Computed values

gaseous TaMeCl2, name: dichloro(methyl)tantalum by ωB97X-D3(BJ) (remark: a ground state's spin is unsure) -> r(Ta-C) 2.141 Å, centre-to-ligand Ta–Cl distance 2.290 Å, smallest ∠(C–Ta–Cl) 107 degrees, maximum C-Ta-Cl angle 113 degrees, ∠Cl–Ta–Cl 140 degrees
an isolated pair of neutral Li and Sb atoms, lowest electronic state found, positive if the Sb end is positive by scalar-relativistic r2SCAN -> electric dipole moment at an internuclear distance of 1.4 Å -1.61 D, electric dipole moment at an internuclear distance of 1.5 Å -1.82 D, electric dipole moment at an internuclear distance of 1.6 Å -3.34 D, electric dipole moment at an internuclear distance of 1.8 Å -3.96 D, electric dipole moment at an internuclear distance of 2 Å -5.46 D, electric dipole moment at an internuclear distance of 2.2 Å -5.85 D
bimolecular gas-phase insertion step SiH2 + SiH4 → Si2H6 by r2SCAN-D4//ωB97X-D3(BJ) (remark: the same calculation in ωB97M-V missed its lab check on activation energies; part of the path wasn't followed, so the barrier may be higher) -> Δ‡H at 298 K referenced to the separated reactants (singlet reaction path) -51.6 kJ mol⁻¹
lone rhodium (Rh) atom on free-standing pristine monolayer 1H-MoS2, lattice stretched 4% in both in-plane directions by rev-vdW-DF2 on r2SCAN+rVV10 geometries (remark: the same calculation in r2SCAN+rVV10 missed its lab check) -> binding energy at the global-minimum site with respect to the free atom, positive if bound 3.56 eV, transition-state energy relative to the isolated atom, for passage through the sheet -1.61 eV
clean Cu(111), inhibitor layer of imidazole (bound by imidazole → C3H3N2* + ½ H2), A = 1.48 nm² per cell by RPBE//r2SCAN+rVV10 (remark: r2SCAN+rVV10 missed its lab check on layers' densities and losses) -> coverage at saturation, defined by site exhaustion or by further molecules gaining over 0.5 eV less than the first 4.7 molecules per nm²
Cl on Sb's site in free-standing monolayer antimonene (buckled honeycomb) by r2SCAN+rVV10 -> preferred charge state when the Fermi level lies at the middle of the band gap 0.00 e
isolated slab with 8 metal-atom layers built from bulk ferroelectric Pca21 HfO2 in the (110) orientation, c as the polar axis, biaxial strain of +3%, no adsorbates by r2SCAN+rVV10 (remark: not checked against measurements) -> mean surface M–(μ_2-O) bond distance 2.00 Å, average net atomic charge (Bader) of surface oxygen with 2 cation neighbors -1.25 e, mean surface M–(μ_3-O) bond distance 2.13 Å, average net atomic charge (Bader) of surface oxygen with 3 cation neighbors -1.32 e
Cu2O(100) with 5.6 bridging OH per nm² (a model of copper's native oxide), acetylacetone (enol) adsorbed, 1.43 nm² cell, gas at 10 Pa by transition-state theory on HSE06-D3(BJ)//r2SCAN+rVV10 (remark: not checked against measurements) -> log10 of the fractional coverage of physisorbed or chemisorbed intact molecules in equilibrium with the gas at 250 °C, not counting reactions -5.6